Relaxed structures from a DFT study of an adatom of Al on the S face on free-standing monolayer MoSSe (Janus 2H)

They can include metastable forms and reference structures, such as a clean host or a free molecule. Learned potentials proposed many of the starting structures, and made any amorphous part.

A slab (AlMo36S36Se36, charge -2, net moment 1 μB), relaxed in HSE06:
109
Lattice="19.289 0 0 -9.6445 16.7047 0 0 0 19" pbc="T T F"
Se 9.644 1.854 7.049
Se 16.062 1.892 7.039
Se 8.033 4.637 7.049
Se 11.251 4.64 7.046
Se -3.211 7.43 7.046
Se 6.428 7.423 7.049
Se 9.644 7.422 7.046
Se 12.863 7.426 7.041
Se -4.816 10.21 7.047
Se -1.604 10.211 7.047
Se 1.61 10.208 7.049
Se 0.001 12.995 7.05
Se 9.667 12.963 7.039
Se -0.016 1.843 7.12
Se 3.209 1.853 7.077
Se 6.425 1.854 7.059
Se 12.86 1.859 7.059
Se -1.608 4.644 7.07
Se 1.604 4.628 7.075
Se 4.818 4.637 7.059
Se 14.464 4.653 7.052
Se 0.002 7.423 7.053
Se 3.214 7.421 7.054
Se 4.825 10.21 7.054
Se 8.04 10.205 7.058
Se 11.261 10.199 7.052
Se -6.428 12.991 7.069
Se -3.215 12.995 7.053
Se 3.214 12.992 7.053
Se 6.43 12.995 7.084
Se -8.058 15.769 7.12
Se -4.835 15.78 7.075
Se -1.61 15.777 7.053
Se 1.612 15.779 7.054
Se 4.828 15.775 7.085
Se 8.006 15.758 7.146
Mo 6.434 -0.001 8.741
Mo 9.644 0.001 8.73
Mo 12.846 0.005 8.743
Mo 4.825 2.785 8.745
Mo 8.04 2.782 8.73
Mo 11.245 2.788 8.729
Mo 14.465 2.809 8.742
Mo -3.22 5.587 8.735
Mo -0.001 5.581 8.744
Mo 3.216 5.573 8.741
Mo 6.429 5.57 8.731
Mo 9.644 5.567 8.724
Mo 12.856 5.58 8.726
Mo 4.822 8.35 8.73
Mo 8.037 8.343 8.729
Mo 11.26 8.343 8.726
Mo -4.821 8.353 8.724
Mo -1.603 8.358 8.729
Mo 1.603 8.354 8.731
Mo -6.417 11.123 8.735
Mo -3.208 11.138 8.729
Mo 0.002 11.138 8.727
Mo 3.209 11.137 8.733
Mo 6.427 11.12 8.742
Mo 9.664 11.12 8.742
Mo -4.812 13.913 8.744
Mo -1.607 13.916 8.731
Mo 1.606 13.915 8.733
Mo 3.233 0.024 8.77
Mo 19.284 0.001 8.801
Mo 16.011 0.132 8.777
Mo 1.637 2.789 8.77
Mo 17.62 2.805 8.766
Mo 8.114 13.797 8.776
Mo 4.793 13.901 8.754
Mo 11.237 13.856 8.765
S 6.44 1.858 10.249
S 9.644 1.856 10.242
S 12.848 1.87 10.244
S 4.829 4.647 10.249
S 8.039 4.641 10.239
S 11.249 4.645 10.238
S 14.454 4.668 10.246
S -3.215 7.441 10.243
S -0.001 7.437 10.248
S 3.215 7.432 10.245
S 6.429 7.423 10.242
S 9.648 7.418 10.238
S 12.864 7.427 10.24
S -4.809 10.201 10.243
S -1.603 10.211 10.24
S 1.603 10.209 10.243
S 4.814 10.2 10.247
S 8.043 10.189 10.244
S 11.269 10.183 10.246
S -3.205 12.986 10.248
S -0.002 12.989 10.243
S -1.6 15.773 10.245
S 1.597 15.774 10.247
S -0.021 1.903 10.285
S 3.24 1.87 10.281
S 16.031 1.93 10.318
S -1.62 4.675 10.258
S 1.611 4.661 10.26
S 9.684 12.918 10.316
S -6.407 12.965 10.258
S 3.194 12.98 10.257
S 6.412 12.965 10.256
S -8.009 15.737 10.282
S 7.962 15.732 10.263
S -4.803 15.77 10.259
S 4.794 15.775 10.256
Al 9.545 16.646 11.961

A slab (AlMo36S36Se36, charge +2, net moment 1 μB), relaxed in rev-vdW-DF2:
109
Lattice="19.416 0 0 -9.708 16.8147 0 0 0 19" pbc="T T F"
Se -0.001 1.869 7.129
Se 3.238 1.869 7.104
Se 6.471 1.87 7.077
Se 9.708 1.87 7.064
Se 12.944 1.87 7.076
Se 16.177 1.869 7.104
Se -1.622 4.661 7.097
Se 1.621 4.661 7.097
Se 4.855 4.669 7.077
Se 8.091 4.671 7.062
Se 11.325 4.671 7.062
Se 14.56 4.669 7.077
Se -3.238 7.469 7.07
Se 0 7.464 7.075
Se 3.237 7.469 7.07
Se 6.474 7.471 7.064
Se 9.708 7.471 7.062
Se 12.942 7.471 7.064
Se -4.858 10.275 7.07
Se -1.62 10.274 7.066
Se 1.619 10.274 7.066
Se 4.857 10.275 7.07
Se 8.092 10.274 7.076
Se 11.324 10.274 7.076
Se -6.482 13.079 7.097
Se -3.244 13.082 7.075
Se 0 13.08 7.066
Se 3.243 13.082 7.075
Se 6.481 13.079 7.097
Se 9.708 13.075 7.103
Se -8.089 15.879 7.129
Se -4.861 15.888 7.097
Se -1.62 15.883 7.07
Se 1.619 15.883 7.07
Se 4.86 15.887 7.097
Se 8.088 15.879 7.129
Mo 0 -0.001 8.823
Mo 3.25 0.017 8.826
Mo 6.48 0.003 8.79
Mo 9.708 0.004 8.775
Mo 12.935 0.003 8.79
Mo 16.165 0.017 8.826
Mo 1.641 2.805 8.826
Mo 4.868 2.81 8.799
Mo 8.094 2.806 8.776
Mo 11.321 2.806 8.776
Mo 14.547 2.81 8.799
Mo 17.774 2.805 8.827
Mo 0 5.603 8.798
Mo 3.243 5.609 8.79
Mo 6.477 5.606 8.776
Mo 9.708 5.604 8.771
Mo 12.938 5.606 8.776
Mo 16.172 5.609 8.79
Mo -1.62 8.406 8.777
Mo 1.619 8.406 8.777
Mo 4.857 8.405 8.775
Mo 8.091 8.401 8.776
Mo 11.324 8.401 8.776
Mo 14.558 8.405 8.775
Mo -3.238 11.208 8.777
Mo 0 11.209 8.773
Mo 3.237 11.208 8.777
Mo 6.471 11.2 8.79
Mo 9.708 11.193 8.799
Mo 12.945 11.2 8.79
Mo -4.856 14.012 8.797
Mo -1.618 14.013 8.777
Mo 1.617 14.013 8.777
Mo 4.855 14.012 8.797
Mo 8.098 13.99 8.826
Mo 11.317 13.99 8.826
S 3.273 1.889 10.346
S 6.493 1.874 10.321
S 9.708 1.871 10.31
S 12.922 1.874 10.32
S 16.142 1.889 10.346
S -1.632 4.696 10.332
S 1.631 4.696 10.333
S 4.87 4.686 10.321
S 8.096 4.674 10.309
S 11.319 4.674 10.309
S 14.545 4.686 10.321
S -3.241 7.482 10.314
S 0 7.483 10.316
S 3.241 7.482 10.314
S 6.475 7.471 10.31
S 9.708 7.465 10.309
S 12.941 7.471 10.31
S -4.848 10.266 10.313
S -1.617 10.276 10.308
S 1.616 10.276 10.308
S 4.848 10.266 10.313
S 8.084 10.253 10.32
S 11.331 10.253 10.32
S 9.708 13.035 10.346
S -6.456 13.053 10.332
S -3.228 13.072 10.316
S 0 13.076 10.308
S 3.227 13.072 10.316
S 6.456 13.053 10.332
S -4.825 15.878 10.332
S -1.607 15.879 10.313
S 1.607 15.879 10.313
S 4.824 15.878 10.332
S 0 1.897 10.357
S -8.065 15.865 10.356
S 8.064 15.865 10.356
Al 0 -0.001 11.938

A slab (AlMo81S81Se81, charge +2, net moment 1 μB), relaxed in r2SCAN+rVV10:
244
Lattice="29.1328 0 0 -14.5664 25.2298 0 0 0 19" pbc="T T F"
Se 3.242 1.871 7.232
Se 6.476 1.873 7.201
Se 9.713 1.872 7.179
Se 12.949 1.871 7.167
Se 16.184 1.871 7.167
Se 19.42 1.872 7.175
Se 22.656 1.873 7.201
Se 25.89 1.871 7.232
Se -1.625 4.662 7.225
Se 1.624 4.662 7.225
Se 4.86 4.671 7.201
Se 8.096 4.674 7.179
Se 11.332 4.674 7.167
Se 14.566 4.674 7.163
Se 17.801 4.674 7.167
Se 21.036 4.674 7.179
Se 24.272 4.671 7.201
Se -3.24 7.47 7.189
Se 0 7.461 7.198
Se 3.24 7.47 7.19
Se 6.477 7.476 7.179
Se 9.714 7.476 7.167
Se 12.949 7.476 7.162
Se 16.184 7.476 7.162
Se 19.419 7.476 7.167
Se 22.656 7.476 7.179
Se -4.857 10.277 7.173
Se -1.618 10.271 7.179
Se 1.618 10.271 7.179
Se 4.857 10.277 7.173
Se 8.095 10.278 7.167
Se 11.331 10.278 7.163
Se 14.566 10.278 7.162
Se 17.802 10.278 7.163
Se 21.038 10.278 7.167
Se -6.476 13.081 7.168
Se -3.238 13.079 7.17
Se 0 13.078 7.171
Se 3.238 13.079 7.17
Se 6.476 13.081 7.168
Se 9.712 13.08 7.167
Se 12.949 13.079 7.167
Se 16.184 13.079 7.167
Se 19.42 13.08 7.167
Se -8.095 15.885 7.173
Se -4.858 15.886 7.17
Se -1.62 15.885 7.169
Se 1.62 15.885 7.169
Se 4.858 15.886 7.17
Se 8.095 15.885 7.173
Se 11.332 15.882 7.175
Se 14.566 15.88 7.179
Se 17.801 15.882 7.175
Se -9.717 18.688 7.189
Se -6.481 18.692 7.178
Se -3.241 18.691 7.171
Se 0 18.69 7.169
Se 3.241 18.691 7.171
Se 6.481 18.692 7.178
Se 9.716 18.688 7.189
Se 12.95 18.683 7.201
Se 16.182 18.683 7.201
Se -11.341 21.491 7.225
Se -8.104 21.498 7.198
Se -4.862 21.495 7.179
Se -1.62 21.494 7.17
Se 1.62 21.494 7.17
Se 4.862 21.496 7.178
Se 8.103 21.498 7.198
Se 11.341 21.491 7.224
Se 14.566 21.485 7.232
Se -9.717 24.305 7.225
Se -6.477 24.3 7.189
Se -3.238 24.298 7.173
Se 0 24.297 7.168
Se 3.238 24.298 7.173
Se 6.476 24.3 7.189
Se 9.716 24.305 7.225
Se 0 1.874 7.265
Se -12.944 24.292 7.264
Se 12.943 24.292 7.264
Mo 0 -0.001 8.931
Mo 3.257 0.022 8.939
Mo 6.486 0.006 8.897
Mo 9.716 0.004 8.871
Mo 12.949 0.004 8.86
Mo 16.183 0.004 8.86
Mo 19.417 0.006 8.87
Mo 22.646 0.006 8.897
Mo 25.875 0.022 8.939
Mo 1.648 2.809 8.939
Mo 4.873 2.813 8.908
Mo 8.103 2.81 8.877
Mo 11.335 2.808 8.862
Mo 14.566 2.807 8.857
Mo 17.798 2.808 8.862
Mo 21.029 2.81 8.877
Mo 24.259 2.813 8.908
Mo 27.484 2.809 8.94
Mo 0 5.602 8.906
Mo 3.248 5.613 8.897
Mo 6.485 5.612 8.877
Mo 9.718 5.611 8.863
Mo 12.95 5.609 8.856
Mo 16.182 5.609 8.856
Mo 19.415 5.611 8.863
Mo 22.647 5.612 8.877
Mo 25.884 5.613 8.897
Mo -1.622 8.407 8.879
Mo 1.621 8.407 8.879
Mo 4.862 8.412 8.871
Mo 8.099 8.412 8.862
Mo 11.333 8.411 8.856
Mo 14.566 8.41 8.854
Mo 17.8 8.411 8.856
Mo 21.034 8.412 8.862
Mo 24.271 8.412 8.871
Mo -3.239 11.211 8.864
Mo 0 11.21 8.867
Mo 3.239 11.211 8.864
Mo 6.478 11.213 8.86
Mo 9.714 11.211 8.857
Mo 12.949 11.21 8.856
Mo 16.184 11.21 8.856
Mo 19.419 11.211 8.857
Mo 22.655 11.213 8.86
Mo -4.858 14.015 8.86
Mo -1.619 14.015 8.86
Mo 1.619 14.015 8.86
Mo 4.858 14.015 8.86
Mo 8.095 14.013 8.86
Mo 11.331 14.01 8.862
Mo 14.566 14.008 8.862
Mo 17.802 14.01 8.862
Mo 21.038 14.013 8.86
Mo -6.477 16.819 8.864
Mo -3.239 16.82 8.86
Mo 0 16.82 8.859
Mo 3.239 16.82 8.86
Mo 6.477 16.819 8.864
Mo 9.713 16.812 8.87
Mo 12.948 16.806 8.877
Mo 16.184 16.806 8.877
Mo 19.419 16.812 8.87
Mo -8.096 19.621 8.879
Mo -4.858 19.625 8.867
Mo -1.619 19.625 8.86
Mo 1.619 19.625 8.86
Mo 4.858 19.625 8.866
Mo 8.096 19.621 8.879
Mo 11.328 19.609 8.897
Mo 14.566 19.602 8.908
Mo 17.804 19.609 8.897
Mo -9.714 22.428 8.906
Mo -6.475 22.43 8.879
Mo -3.237 22.43 8.864
Mo 0 22.429 8.86
Mo 3.237 22.43 8.864
Mo 6.474 22.43 8.879
Mo 9.714 22.428 8.906
Mo 12.957 22.397 8.939
Mo 16.175 22.397 8.939
S 6.505 1.879 10.417
S 9.727 1.874 10.393
S 12.953 1.873 10.383
S 16.18 1.873 10.383
S 19.406 1.876 10.393
S 22.627 1.879 10.417
S -1.638 4.703 10.432
S 1.638 4.703 10.432
S 4.88 4.693 10.417
S 8.11 4.682 10.396
S 11.338 4.677 10.384
S 14.566 4.676 10.38
S 17.795 4.677 10.384
S 21.022 4.682 10.396
S 24.252 4.693 10.417
S -3.249 7.492 10.405
S 0 7.487 10.41
S 3.249 7.492 10.405
S 6.486 7.487 10.393
S 9.72 7.481 10.384
S 12.951 7.477 10.379
S 16.182 7.477 10.379
S 19.413 7.481 10.384
S 22.647 7.487 10.393
S -4.862 10.284 10.388
S -1.621 10.284 10.392
S 1.621 10.284 10.392
S 4.862 10.284 10.388
S 8.098 10.281 10.383
S 11.332 10.277 10.38
S 14.566 10.275 10.379
S 17.8 10.277 10.38
S 21.035 10.281 10.383
S -6.476 13.081 10.383
S -3.239 13.083 10.384
S 0 13.083 10.384
S 3.239 13.083 10.384
S 6.476 13.081 10.383
S 9.712 13.076 10.383
S 12.948 13.072 10.384
S 16.185 13.072 10.384
S 19.421 13.076 10.383
S -8.091 15.877 10.388
S -4.856 15.883 10.384
S -1.619 15.885 10.382
S 1.619 15.885 10.382
S 4.856 15.883 10.384
S 8.091 15.877 10.388
S 11.327 15.868 10.393
S 14.566 15.864 10.396
S 17.805 15.868 10.393
S -9.703 18.669 10.405
S -6.471 18.684 10.392
S -3.236 18.688 10.384
S 0 18.689 10.382
S 3.236 18.688 10.384
S 6.471 18.684 10.392
S 9.702 18.669 10.405
S 12.941 18.655 10.417
S 16.191 18.655 10.417
S -11.312 21.459 10.432
S -8.083 21.486 10.41
S -4.85 21.492 10.392
S -1.617 21.493 10.384
S 1.617 21.493 10.384
S 4.85 21.491 10.392
S 8.082 21.486 10.41
S 11.312 21.459 10.432
S -9.675 24.296 10.432
S -6.454 24.297 10.405
S -3.229 24.298 10.388
S 0 24.298 10.383
S 3.229 24.298 10.388
S 6.453 24.297 10.405
S 9.674 24.296 10.432
S 0 1.913 10.474
S 3.281 1.894 10.452
S 25.851 1.894 10.452
S 14.566 21.44 10.452
S -12.909 24.272 10.473
S 12.908 24.272 10.473
Al -0.001 -0.001 11.838

A slab (AlMo36S36Se36, charge +1), relaxed in rev-vdW-DF2:
109
Lattice="19.416 0 0 -9.708 16.8147 0 0 0 19" pbc="T T F"
Se 3.238 1.868 6.948
Se 6.473 1.868 6.933
Se 9.709 1.868 6.927
Se 12.946 1.869 6.933
Se 16.181 1.871 6.947
Se -1.62 4.666 6.947
Se 1.62 4.664 6.946
Se 4.855 4.67 6.933
Se 8.091 4.67 6.925
Se 11.326 4.671 6.925
Se 14.562 4.671 6.934
Se -3.237 7.473 6.934
Se 0 7.468 6.939
Se 3.236 7.472 6.933
Se 6.472 7.472 6.927
Se 9.708 7.472 6.925
Se 12.943 7.473 6.928
Se -4.856 10.276 6.934
Se -1.62 10.275 6.935
Se 1.618 10.275 6.934
Se 4.855 10.276 6.933
Se 8.09 10.274 6.934
Se 11.325 10.274 6.935
Se -6.479 13.078 6.948
Se -3.241 13.081 6.939
Se 0 13.079 6.934
Se 3.241 13.081 6.937
Se 6.479 13.079 6.945
Se 9.708 13.075 6.949
Se -4.858 15.884 6.947
Se -1.618 15.881 6.933
Se 1.62 15.882 6.932
Se 4.86 15.886 6.945
Se 0.002 1.863 6.973
Se -8.095 15.882 6.974
Se 8.096 15.883 6.972
Mo 6.477 0.002 8.646
Mo 9.709 0.002 8.638
Mo 12.941 0.003 8.645
Mo 4.863 2.806 8.648
Mo 8.093 2.804 8.636
Mo 11.325 2.805 8.636
Mo 14.555 2.808 8.648
Mo 3.241 5.607 8.645
Mo 6.476 5.605 8.636
Mo 9.708 5.604 8.633
Mo 12.94 5.606 8.637
Mo 16.175 5.608 8.646
Mo -1.62 8.406 8.643
Mo 1.619 8.406 8.642
Mo 4.856 8.405 8.638
Mo 8.09 8.403 8.637
Mo 11.324 8.403 8.637
Mo 14.559 8.406 8.64
Mo -3.239 11.209 8.643
Mo 0 11.21 8.642
Mo 3.238 11.209 8.642
Mo 6.472 11.204 8.645
Mo 9.707 11.199 8.649
Mo 12.942 11.204 8.647
Mo -1.618 14.014 8.643
Mo 1.619 14.014 8.642
Mo 0.001 0 8.683
Mo 3.247 0.014 8.665
Mo 16.171 0.015 8.662
Mo 1.638 2.804 8.664
Mo 17.781 2.806 8.665
Mo 0.001 5.601 8.652
Mo -4.858 14.014 8.653
Mo 4.859 14.015 8.65
Mo 8.097 13.995 8.664
Mo 11.318 13.994 8.666
S 0.002 1.898 10.207
S 3.263 1.882 10.199
S 6.485 1.873 10.178
S 9.709 1.871 10.171
S 12.933 1.874 10.177
S 16.156 1.884 10.199
S -1.627 4.684 10.188
S 1.628 4.683 10.187
S 4.865 4.677 10.177
S 8.094 4.672 10.169
S 11.322 4.672 10.17
S 14.551 4.679 10.179
S -3.241 7.477 10.178
S 0 7.475 10.179
S 3.24 7.476 10.176
S 6.474 7.47 10.171
S 9.707 7.467 10.17
S 12.94 7.471 10.173
S -4.854 10.27 10.178
S -1.619 10.276 10.176
S 1.618 10.276 10.175
S 4.853 10.27 10.176
S 8.088 10.261 10.178
S 11.326 10.261 10.179
S 9.707 13.047 10.2
S -6.466 13.063 10.189
S -3.234 13.077 10.179
S 0.001 13.079 10.175
S 3.235 13.078 10.177
S 6.466 13.063 10.187
S -8.065 15.865 10.207
S -4.838 15.882 10.188
S -1.612 15.882 10.177
S 1.614 15.883 10.176
S 4.841 15.883 10.185
S 8.065 15.865 10.206
Al -9.708 16.812 12.075

A slab (AlMo81S81Se81, charge +1), relaxed in r2SCAN+rVV10:
244
Lattice="29.1328 0 0 -14.5664 25.2298 0 0 0 19" pbc="T T F"
Se 3.238 1.869 7.033
Se 6.473 1.871 7.009
Se 9.71 1.87 6.991
Se 12.948 1.869 6.983
Se 16.185 1.869 6.983
Se 19.423 1.87 6.991
Se 22.66 1.871 7.009
Se 25.895 1.869 7.033
Se -1.621 4.661 7.027
Se 1.621 4.662 7.027
Se 4.857 4.67 7.009
Se 8.093 4.672 6.993
Se 11.33 4.672 6.982
Se 14.567 4.672 6.979
Se 17.803 4.672 6.982
Se 21.04 4.672 6.993
Se 24.276 4.67 7.009
Se -3.237 7.47 7.001
Se 0 7.463 7.008
Se 3.238 7.47 7.002
Se 6.475 7.474 6.991
Se 9.711 7.475 6.982
Se 12.948 7.475 6.977
Se 16.185 7.475 6.977
Se 19.422 7.475 6.982
Se 22.658 7.474 6.991
Se -4.855 10.276 6.988
Se -1.618 10.272 6.993
Se 1.618 10.272 6.993
Se 4.856 10.276 6.988
Se 8.093 10.278 6.983
Se 11.33 10.279 6.979
Se 14.567 10.279 6.977
Se 17.803 10.279 6.978
Se 21.04 10.278 6.982
Se -6.474 13.082 6.984
Se -3.237 13.079 6.985
Se 0 13.078 6.986
Se 3.237 13.079 6.985
Se 6.475 13.082 6.984
Se 9.712 13.082 6.983
Se 12.948 13.082 6.982
Se 16.185 13.082 6.982
Se 19.422 13.082 6.982
Se -8.095 15.887 6.988
Se -4.858 15.886 6.985
Se -1.619 15.885 6.984
Se 1.62 15.885 6.984
Se 4.858 15.886 6.985
Se 8.095 15.887 6.988
Se 11.331 15.886 6.992
Se 14.567 15.885 6.993
Se 17.802 15.886 6.991
Se -9.716 18.691 7.002
Se -6.48 18.693 6.993
Se -3.24 18.691 6.986
Se 0 18.69 6.984
Se 3.241 18.691 6.986
Se 6.48 18.692 6.993
Se 9.716 18.691 7.002
Se 12.95 18.688 7.009
Se 16.183 18.688 7.009
Se -11.34 21.495 7.027
Se -8.103 21.498 7.008
Se -4.862 21.495 6.993
Se -1.62 21.494 6.985
Se 1.621 21.494 6.986
Se 4.862 21.495 6.993
Se 8.103 21.498 7.009
Se 11.34 21.495 7.027
Se 14.566 21.491 7.033
Se -9.719 24.303 7.027
Se -6.479 24.298 7.002
Se -3.239 24.297 6.988
Se 0 24.296 6.984
Se 3.24 24.297 6.988
Se 6.479 24.298 7.002
Se 9.719 24.303 7.027
Se 0 1.862 7.062
Se -12.953 24.298 7.062
Se 12.953 24.298 7.063
Mo 3.25 0.017 8.733
Mo 6.48 0.004 8.704
Mo 9.714 0.003 8.684
Mo 12.949 0.002 8.675
Mo 16.184 0.002 8.675
Mo 19.419 0.003 8.685
Mo 22.653 0.004 8.704
Mo 25.883 0.017 8.733
Mo 1.639 2.806 8.732
Mo 4.867 2.81 8.711
Mo 8.099 2.807 8.689
Mo 11.333 2.806 8.676
Mo 14.566 2.805 8.672
Mo 17.8 2.806 8.676
Mo 21.034 2.807 8.689
Mo 24.266 2.81 8.711
Mo 27.494 2.806 8.732
Mo 0 5.602 8.712
Mo 3.244 5.61 8.704
Mo 6.481 5.61 8.689
Mo 9.715 5.609 8.676
Mo 12.949 5.608 8.67
Mo 16.184 5.608 8.67
Mo 19.418 5.609 8.676
Mo 22.652 5.61 8.689
Mo 25.889 5.61 8.704
Mo -1.62 8.407 8.691
Mo 1.62 8.407 8.691
Mo 4.859 8.411 8.684
Mo 8.096 8.411 8.676
Mo 11.332 8.41 8.67
Mo 14.567 8.41 8.667
Mo 17.802 8.41 8.67
Mo 21.037 8.411 8.676
Mo 24.274 8.411 8.684
Mo -6.476 11.213 8.675
Mo -3.238 11.212 8.679
Mo 0 11.211 8.68
Mo 3.238 11.212 8.679
Mo 6.476 11.213 8.675
Mo 9.713 11.212 8.672
Mo 12.949 11.211 8.67
Mo 16.184 11.211 8.67
Mo 19.42 11.212 8.671
Mo -8.093 14.015 8.675
Mo -4.856 14.016 8.675
Mo -1.619 14.015 8.675
Mo 1.619 14.015 8.675
Mo 4.857 14.016 8.675
Mo 8.094 14.015 8.675
Mo 11.33 14.013 8.676
Mo 14.567 14.011 8.676
Mo 17.803 14.013 8.676
Mo -6.476 16.819 8.679
Mo -3.238 16.82 8.675
Mo 0 16.82 8.674
Mo 3.238 16.82 8.675
Mo 6.476 16.819 8.679
Mo 9.712 16.816 8.685
Mo 12.948 16.812 8.689
Mo 16.185 16.812 8.689
Mo 19.421 16.816 8.684
Mo -8.095 19.623 8.691
Mo -4.857 19.624 8.681
Mo -1.619 19.624 8.675
Mo 1.619 19.624 8.675
Mo 4.858 19.624 8.681
Mo 8.096 19.623 8.692
Mo 11.33 19.615 8.704
Mo 14.567 19.61 8.711
Mo 17.803 19.615 8.704
Mo -9.715 22.429 8.712
Mo -6.475 22.429 8.691
Mo -3.237 22.428 8.679
Mo 0 22.428 8.675
Mo 3.238 22.428 8.679
Mo 6.475 22.429 8.692
Mo 9.715 22.429 8.712
Mo 12.956 22.407 8.733
Mo 16.177 22.407 8.733
Mo 0 0 8.753
S 6.494 1.877 10.225
S 9.722 1.873 10.206
S 12.951 1.871 10.197
S 16.182 1.871 10.197
S 19.411 1.873 10.206
S 22.639 1.877 10.225
S -1.63 4.69 10.238
S 1.631 4.69 10.238
S 4.873 4.686 10.225
S 8.105 4.679 10.208
S 11.336 4.676 10.197
S 14.567 4.675 10.194
S 17.797 4.676 10.197
S 21.028 4.679 10.208
S 24.26 4.686 10.225
S -3.245 7.486 10.216
S 0 7.482 10.22
S 3.245 7.486 10.216
S 6.483 7.483 10.206
S 9.717 7.479 10.197
S 12.95 7.477 10.192
S 16.183 7.477 10.192
S 19.416 7.479 10.197
S 22.65 7.483 10.206
S -4.859 10.283 10.202
S -1.62 10.282 10.206
S 1.62 10.282 10.206
S 4.86 10.283 10.202
S 8.096 10.28 10.197
S 11.332 10.277 10.194
S 14.567 10.276 10.192
S 17.801 10.277 10.193
S 21.037 10.28 10.197
S -6.475 13.081 10.198
S -3.238 13.083 10.198
S 0 13.083 10.199
S 3.238 13.083 10.199
S 6.475 13.081 10.198
S 9.712 13.078 10.197
S 12.948 13.075 10.197
S 16.185 13.075 10.197
S 19.422 13.078 10.197
S -8.091 15.88 10.202
S -4.855 15.884 10.199
S -1.618 15.885 10.197
S 1.618 15.885 10.197
S 4.855 15.884 10.199
S 8.091 15.88 10.203
S 11.328 15.874 10.206
S 14.567 15.871 10.208
S 17.805 15.874 10.206
S -9.706 18.677 10.216
S -6.471 18.685 10.206
S -3.236 18.688 10.199
S 0 18.688 10.197
S 3.236 18.688 10.199
S 6.472 18.685 10.206
S 9.706 18.677 10.217
S 12.945 18.667 10.225
S 16.188 18.667 10.225
S -11.32 21.473 10.238
S -8.086 21.488 10.22
S -4.851 21.491 10.206
S -1.617 21.492 10.199
S 1.617 21.492 10.199
S 4.851 21.491 10.206
S 8.087 21.488 10.22
S 11.32 21.473 10.238
S -9.69 24.297 10.238
S -6.461 24.297 10.216
S -3.231 24.297 10.202
S 0 24.296 10.198
S 3.231 24.297 10.203
S 6.461 24.297 10.217
S 9.69 24.297 10.238
S 0 1.9 10.269
S 3.269 1.887 10.255
S 25.864 1.887 10.255
S 14.567 21.455 10.255
S -12.921 24.279 10.269
S 12.921 24.279 10.27
Al 0 0.001 12.023

A slab (AlMo36S36Se36, net moment 1 μB), relaxed in rev-vdW-DF2:
109
Lattice="19.416 0 0 -9.708 16.8147 0 0 0 19" pbc="T T F"
Se 0 1.862 7.024
Se 3.239 1.87 6.991
Se 6.473 1.869 6.977
Se 9.708 1.868 6.969
Se 12.943 1.868 6.977
Se 16.177 1.87 6.992
Se -1.62 4.664 6.991
Se 1.62 4.664 6.991
Se 4.855 4.671 6.977
Se 8.091 4.67 6.968
Se 11.325 4.671 6.968
Se 14.561 4.671 6.977
Se -3.236 7.472 6.974
Se 0 7.468 6.978
Se 3.236 7.472 6.974
Se 6.473 7.472 6.969
Se 9.708 7.472 6.968
Se 12.944 7.472 6.969
Se -4.855 10.275 6.974
Se -1.618 10.275 6.973
Se 1.619 10.275 6.973
Se 4.855 10.275 6.974
Se 8.09 10.274 6.978
Se 11.326 10.274 6.977
Se -6.478 13.079 6.991
Se -3.24 13.08 6.978
Se 0 13.078 6.973
Se 3.24 13.08 6.979
Se 6.478 13.079 6.991
Se 9.708 13.074 6.992
Se -8.096 15.883 7.024
Se -4.859 15.885 6.991
Se -1.619 15.881 6.974
Se 1.619 15.881 6.974
Se 4.859 15.885 6.992
Se 8.095 15.883 7.024
Mo 0 0 8.734
Mo 3.253 0.02 8.707
Mo 6.479 0.001 8.686
Mo 9.708 0.003 8.679
Mo 12.937 0.001 8.686
Mo 16.163 0.02 8.708
Mo 1.645 2.806 8.708
Mo 4.863 2.807 8.691
Mo 8.094 2.805 8.677
Mo 11.321 2.805 8.677
Mo 14.553 2.807 8.691
Mo 17.772 2.806 8.707
Mo 0 5.606 8.693
Mo 3.241 5.61 8.686
Mo 6.477 5.607 8.677
Mo 9.708 5.604 8.675
Mo 12.939 5.607 8.677
Mo 16.175 5.61 8.686
Mo -1.618 8.407 8.679
Mo 1.618 8.407 8.68
Mo 4.857 8.405 8.679
Mo 8.09 8.402 8.677
Mo 11.326 8.402 8.677
Mo 14.559 8.405 8.679
Mo -3.236 11.209 8.68
Mo 0 11.209 8.679
Mo 3.236 11.209 8.68
Mo 6.47 11.202 8.686
Mo 9.708 11.199 8.691
Mo 12.946 11.202 8.686
Mo -4.852 14.011 8.693
Mo -1.618 14.012 8.68
Mo 1.618 14.012 8.68
Mo 4.853 14.011 8.693
Mo 8.1 13.987 8.708
Mo 11.316 13.987 8.708
S 0 1.908 10.245
S 3.265 1.884 10.242
S 6.487 1.872 10.216
S 9.708 1.871 10.21
S 12.929 1.872 10.216
S 16.151 1.885 10.242
S -1.629 4.686 10.225
S 1.629 4.686 10.225
S 4.865 4.681 10.216
S 8.093 4.672 10.208
S 11.323 4.672 10.208
S 14.551 4.681 10.216
S -3.238 7.479 10.213
S 0 7.48 10.215
S 3.239 7.478 10.213
S 6.475 7.471 10.21
S 9.708 7.469 10.208
S 12.941 7.471 10.21
S -4.85 10.27 10.213
S -1.618 10.275 10.211
S 1.618 10.275 10.211
S 4.85 10.27 10.213
S 8.087 10.26 10.216
S 11.33 10.26 10.216
S 9.708 13.045 10.242
S -6.463 13.06 10.225
S -3.23 13.074 10.215
S 0 13.077 10.211
S 3.23 13.074 10.215
S 6.464 13.06 10.226
S -8.055 15.86 10.245
S -4.835 15.882 10.225
S -1.612 15.879 10.213
S 1.612 15.879 10.213
S 4.834 15.881 10.225
S 8.055 15.86 10.246
Al 0 -0.001 12.032
